Calculated properties

According to harmonic transition-state theory on r²SCAN+rVV10//rev-vdW-DF2, the bond scission of adsorbed Ir(CH2CHCH2) that gives Ir(CH2CHCH)* and H* on iridium (211) (remark: the same calculation in rev-vdW-DF2 missed its lab check on barriers) has a base-10 logarithm of the forward reaction rate constant in s⁻¹ at 200 °C of 9.6, a base-10 logarithm of the forward reaction rate constant in s⁻¹ at 300 °C of 10.2, a base-10 logarithm of the forward reaction rate constant in s⁻¹ at 400 °C of 10.6 and a log10 of the reverse reaction rate per site in s⁻¹ at unit coverages and 300 °C of 5.6. At the HSE06 ΔSCF on r²SCAN+rVV10 geometries level, a surface Si atom (bonded to 3 Si, and to C of the adsorbate; 1.5 Å below the adsorbate-free surface's top heavy atom) beside reacted AlMe3 (split into C2H6AlF (with F from the slab, on F) and CH3 (on Si)) on Si(100)-(2×1) with two F atoms per dimer, one at each end (coverage 0.85 per nm²) (remark: its lab check passed, but had no case like this; other products may be lower) shows an E_B(Si 2p3/2) (adsorbate-free surface E_vac = 0, calibrated to one experimental line) of 105.84 eV and a Si 2p3/2 binding energy shift relative to the substrate peak of 0.12 eV. According to ωB97M-V/C-PCM//B3LYP-D4, low-k OSG Si-C scission by F⁻(aq) with NH4⁺(aq) (cluster model Si(OH)3-CH3) (3 further explicit waters, etchant at 1 mol/L, its parts already together, associative path) (remark: this method missed its lab check) has a free energy of the pre-reaction complex with respect to the isolated reactants at 25 °C of 7.9 kJ mol⁻¹, a G_rel of the 1st TS (forming Si–F bond, 25 °C, zero at separated reactants) of 50.7 kJ mol⁻¹, a ΔG(separated reactants → intermediate adduct) at 25 °C of 38.2 kJ mol⁻¹, a ΔG of TS2 vs. separated reactants (Si–C cleavage + H transfer, 25 °C) of 162.1 kJ mol⁻¹ and a Gibbs free energy change from the separated reactants to the product complex at 25 °C of -69.3 kJ mol⁻¹. According to ωB97M-V/SMD//B3LYP-D4 with no outer waters, aqueous [NbOF3(OH)(H2O)]⁻ (distorted octahedral, singlet) has a net atomic charge of niobium from intrinsic atomic orbitals of 1.92 e, an average IAO charge per F ligand of -0.61 e, an O(oxo) IAO charge of -0.74 e, an intrinsic atomic orbital (IAO) charge of the hydroxo ligand of -0.46 e, an IAO charge on the water ligand of 0.10 e and a maximum hydrogen IAO charge of 0.428 e. According to PBEsol (partly with r²SCAN force constants) + T-matrix and Boltzmann transport, a Si dopant on a Ga site in gallium arsenide GaAs (charge +1, no free-carrier scattering, 1e20 defects/cm³) (remark: the same calculation in r2SCAN missed its lab check on dopants that give free carriers; the defect's scattering is probably a little low) has a lattice thermal conductivity at 300 K with a boundary scattering length of 20 nm of 5.51 W/mK, a lattice thermal conductivity at 300 K with a boundary scattering length of 100 nm of 11.5 W/mK and a lattice thermal conductivity at 300 K with a boundary scattering length of 1000 nm of 21.5 W/mK. At the r²SCAN+rVV10 level, one Cl2 molecule in borophosphosilicate glass with three B and two P to 14 Si (modelled as Si28B6P4O75) (at one cell's lowest site, centred 2.94 Å from the nearest atom of the undisturbed glass, closest contact Cl to O 2.81 Å, at rest) (remark: the glass is a bond-switching model) shows a rigid-host harmonic ω_max of the guest of 520 cm^-1, a 2nd highest harmonic vibrational wavenumber of the guest in the rigid glass of 150 cm^-1, a 3rd highest harmonic frequency of the guest (host atoms fixed) of 130 cm^-1, a guest harm. vib. freq. (4th highest, glass fixed) of 110 cm^-1, a guest harm. vib. freq. (5th highest, glass fixed) of 90 cm^-1 and a guest harm. vib. freq. (6th highest, glass fixed) of 80 cm^-1. At the r²SCAN on r²SCAN+rVV10 geometries level, wurtzite AlN with Ga replacing Al at the 180° domain wall on (21-30) (an IDB* with a kink every 2½ cells, whose step moves those kinks, charge 0, one defect per 123 Å² of wall) (remark: not checked against measurements) shows an easier-direction activation barrier for a domain-wall step across the defect of 1.508 eV, a harder-direction activation barrier for a domain-wall step across the defect of 1.508 eV, an overall barrier to wall passage through the defect, lower-barrier direction of 1.641 eV, an overall activation energy for the domain wall to cross the defect, harder direction of 1.641 eV and an energy barrier for moving the defect-free domain wall over the same wall area of 1.519 eV. According to scalar-relativistic LDA, an isolated neutral F–Mo atom pair (lowest electronic state found, relative to the separate atoms) (remark: not checked against measurements) has an interaction energy ΔE_int at 0.5 Å of 761.3 eV, an interaction energy ΔE_int at 0.6 Å of 420.5 eV, an interaction energy ΔE_int at 0.7 Å of 230.5 eV, an interaction energy ΔE_int at 0.8 Å of 129.0 eV, an interaction energy ΔE_int at 0.9 Å of 73.99 eV and an interaction energy ΔE_int at 1 Å of 42.85 eV. At the HISS level, a Si dangling bond (backed by three O) near the interface of SiO2 on Si0.5Ge0.5(001) strained to Si (3.6 Å into the amorphous SiO2 from interface 2, total charge 0, reaction: Si• + H2O → Si-OH + H) (remark: one path at one site in one model; an end point may not be fully relaxed; more than one step, with one saddle converged; not checked against measurements) shows a transition-state energy, E_TS, with the bare neutral dangling bond and H2O in the gas phase as the energy zero of 0.38 eV. According to r2SCAN meta-GGA, a Ga atom (neighbours O at 1.80, 1.86 and 1.87 Å; H at 1.70 Å; nearest metal In at 2.95 Å; 1.7 Å from the defect) at an O vacancy holding one H (charge +1; as H on metal; the missing O was bonded to 2 In, 1 Ga and 1 Zn; nearest metals Ga at 2.0 Å, In at 2.3 Å, In at 2.5 Å, Zn at 2.5 Å and In at 3.4 Å) in a-InGaZnO (In:Ga:Zn = 5:1:3) (remark: not checked against measurements; a learned potential made the glass; without the cell's charged background, about 0.2 eV higher per unit of positive charge; with the core hole its sign may differ) has an initial-state Ga 1s core-level shift (CLS) from the mean Ga binding energy in the defect-free film of 0.45 eV and an initial-state Ga 1s core-level shift (CLS) from the same atom's binding energy in the pristine structure of 0.26 eV. According to DFT (PBEsol), the band of the antisymmetric C-H stretch of CH3 bonded to N (the higher in wavenumber of 2 such; 3 modes per cell) at the reacting site after the step N-H* + Hf(NMe2)4 → N-Hf(NMe2)3* + HNMe2 on NH2/NH-terminated β-Si3N4(0001) (6.0 NH2 nm⁻², 6.0 NH nm⁻²) (1.5 nm² cell) (remark: not checked against measurements; the product may have lower forms; rough, from few k-points) has a per-cell infrared absorption intensity summed over x and y in the surface plane of 62 km/mol. According to harmonic transition-state theory on RPBE//rev-vdW-DF2, the Ti(NH)F* + H* → Ti(NH)* + HF* step on the (100) surface of TiN with mixed N/Ti termination (remark: freeing the products takes more than this barrier; a reactant or product has no intact minimum) has a log10 of the forward rate coefficient in s⁻¹ per surface site at 200 °C, for unit coverages of the reactants of -10.5, a log10 of the forward rate coefficient in s⁻¹ per surface site at 300 °C, for unit coverages of the reactants of -6.3 and a log10 of the forward rate coefficient in s⁻¹ per surface site at 400 °C, for unit coverages of the reactants of -3.4. According to r²SCAN+SOC, cubic Laves phase CaPt2 (r2SCAN structure) has a ρ₀λ figure of merit in the constant-mean-free-path approximation of 12.6 ×10⁻¹⁶ Ω m². At the rev-vdW-DF2 level, substitutional Mo on one Al site 4.0 Å below the Al-terminated Al3Ta(110) surface (remark: this method missed its lab check on pure metals) shows a substitutional formation energy E_form (Mo supplied by solid molybdenum, Al removed to solid aluminum) of 1.38 eV. According to r²SCAN+rVV10, indium and tantalum co-doped tetragonal-phase HfO2 (P42/nmc), at 3.12% and 3.12% of cation sites, respectively (stress-free, one quasi-random Hf30InTaO64 cell) (remark: this method missed its lab check; the cell is held, and may deform if free; linear only in small fields; functionals disagree widely) has an average clamped static dielectric constant of 115.5, a lowest principal static dielectric constant at constant strain of 17.3, a middle principal static relative permittivity at fixed strain of 95.9 and a highest principal static k value at fixed strain of 233.3. According to r2SCAN meta-GGA, a Ga atom (with a share of the trapped electrons; neighbours O at 1.88, 1.90 and 1.92 Å; nearest metal Ga at 2.65 Å; 3.6 Å from the defect) at an O vacancy holding one H (charge -1; as H on metal; the missing O was bonded to 1 In and 2 Zn; nearest metals Zn at 1.9 Å, In at 2.2 Å, Zn at 2.4 Å, Ga at 3.0 Å and Zn at 3.5 Å) in amorphous InGaZnO4 (a-InGaZnO4) (remark: such values missed their lab check; a learned potential made the glass; metals trap two of the electrons, and in HSE06 such forms are almost never as stable as charge +1; the sign means little, as η is near 1) has a ⁷¹Ga quadrupole coupling C_Q (eQV_zz/h) of 19.5 MHz and a quadrupolar asymmetry of 0.94.